Simulation summary

- orthorhombic Ag₂Nb₃S₆Te [Amm2, orthorhombic], (001) biaxial strain, ε = +3%: rSCAN N(E) within ~0.4 eV of EF 0.376 states/eV per atom